[r2SCAN + T-matrix and Boltzmann transport] 4H-SiC (P63mc), B on C's site, 4H polytype, quasi-cubic (k) C site, neutral, 1 unpaired electron, averaged over directions (remark: this method missed its lab check; leaves out scattering by the defect's spin or reorientation; rough, as its electronic state depends on the k-points; the force constants are rough): phonon thermal conductivity at 300 K and a defect density of 1 × 10¹⁷ cm⁻³ = 428 W m-1 K-1, k_L (300 K, defect conc. 1e18 cm⁻³) = 421 W m-1 K-1, lattice thermal conductivity at 300 K for a defect concentration of 1 × 10¹⁹ cm⁻³ = 368 W m-1 K-1, lattice contribution to the thermal conductivity at 300 K with 1 × 10²⁰ defects per cm³ = 213 W m-1 K-1
[PBEsol (partly with r2SCAN force constants) + T-matrix and Boltzmann transport] periclase (MgO), F atom occupying an O lattice site, 1E20 defects/cc, defect charge +1, free-carrier scattering off (remark: the same calculation in r2SCAN missed its lab check on dopants that give free carriers): lattice thermal conductivity at 300 K with defect scattering from the mass difference only = 54.0 W m-1 K-1
[HSE06 (partly with r2SCAN force constants) + T-matrix and Boltzmann transport] α-Al₂O₃, C atom occupying an O lattice site, q = -1, S = 1/2, no electron-phonon scattering, defect density 1e20 cm⁻³, orientational average (remark: the same calculation in r2SCAN missed its lab check on dopants that give free carriers; the defect's scattering is probably a little low; leaves out scattering by the defect's spin or reorientation): κ_ph at 300 K for a 20 nm phonon-boundary scattering length = 11.9 W m-1 K-1, κ_ph at 300 K for a 100 nm phonon-boundary scattering length = 19.9 W m-1 K-1, κ_ph at 300 K for a 1000 nm phonon-boundary scattering length = 29.4 W m-1 K-1
[PBEsol (partly with r2SCAN force constants) + T-matrix and Boltzmann transport] wurtzite GaN, Pb atom occupying a Ga lattice site, 1E20 defects/cc, defect charge +1, free-carrier scattering off (remark: the same calculation in r2SCAN missed its lab check on dopants that give free carriers; the defect's scattering is probably a little low; from a small supercell, whose images affect the defect strongly): phonon thermal conductivity normal to the c-axis at 300 K = 95.1 W m-1 K-1, c-axis lattice thermal conductivity κ_L at 300 K = 93.3 W m-1 K-1
[HSE06 (partly with r2SCAN force constants) + T-matrix and Boltzmann transport] wurtzite AlN (P63mc), H on N's site, charge -1, 1 unpaired electron, H relaxed off the site, like an interstitial beside a vacancy, no free-carrier scattering, averaged over directions (remark: the same calculation in r2SCAN missed its lab check on dopants that give free carriers; the defect's scattering is probably a little low; leaves out scattering by the defect's spin or reorientation; the change in the bonds probably reaches beyond the atoms calculated; rough, as it's largely extrapolated to long waves; from a small supercell, whose images affect the defect strongly; rough, as a distortion around the defect is nearly unstable): phonon thermal conductivity at 300 K and a defect density of 1 × 10²¹ cm⁻³ = 30.8 W m-1 K-1
[r2SCAN + T-matrix and Boltzmann transport] ZnInGaO₄ (No. 160), Sb atom occupying a Ga lattice site, modeled as ordered, q = +2 defects at 1E20/cm³, no phonon scattering by electrons or holes (remark: this method missed its lab check on dopants that give free carriers; the defect's scattering is probably a little low; the real, disordered material conducts heat much less well): phonon thermal conductivity normal to the c-axis at 300 K = 23.5 W m-1 K-1, c-axis lattice thermal conductivity κ_L at 300 K = 18.4 W m-1 K-1
[PBEsol (partly with r2SCAN force constants) + T-matrix and Boltzmann transport] rutile SnO2 (P42/mnm), vacancy on O's site, neutral, 1e20 defects/cm³ (remark: the same calculation in r2SCAN missed its lab check; a lower structure may have been missed; this charge state may not be the stable one): phonon thermal conductivity normal to the c-axis at 300 K = 19.0 W m-1 K-1, c-axis lattice thermal conductivity κ_L at 300 K = 28.5 W m-1 K-1